[rev-vdW-DF2] CHC(O)CHC(O)O/Rh(100) adsorption system: d(C_ads–Rh_surf), shortest = 2.01 Å, d(O_ads–Rh_surf), shortest = 2.08 Å, maximum C-H bond length within the adsorbate = 1.10 Å, max. C-C bond length (adsorbate) = 1.49 Å, maximum C-O bond length within the adsorbate = 1.34 Å